First-principles data

compound, symmetry, case, method, remark, ballistic conductance per width [G₀/nm], ballistic conductance per cross-sectional area [×10¹⁵ S/m²], ratio to the bulk's ballistic conductance per area, ratio to the bulk's conductivity (at the same constant relaxation time)
Ir, Fm-3m, "free-standing 1.09 nm thick (110) film, 8 atomic layers, with 9.5 H atoms/nm² adsorbed in an ordered layer on the top face, 300 K, current along [1-10]", PBEsol on rescaled r2SCAN geometries, not checked against measurements, 23.0, 1.65, 0.805, 0.534
cobalt disilicide, "Fm3̄m, #225", "freestanding 0.51 nm (111) film, 5 atomic planes thick, silicon outermost on each side, initially 1.53 Å from the silicon plane beneath, conduction along [101̄] at 300 K", DFT-r2SCAN, not checked against measurements, 5.81, 0.881, 1.10, 0.927
rhodium metal, "Fm3̄m, #225", "freestanding 0.27 nm (110) film, 2 monolayers, 300 K, transport along [001]", RPBE on rescaled r2SCAN geometries, not checked against measurements, 4.98, 1.42, 0.609, 0.321
molybdenum phosphide, "P6̄m2, #187", "freestanding 0.49 nm (112̄0) film, 3 monolayers, 300 K, transport along [0001]", DFT-r2SCAN, not checked against measurements, 1.86, 0.297, 0.404, 0.284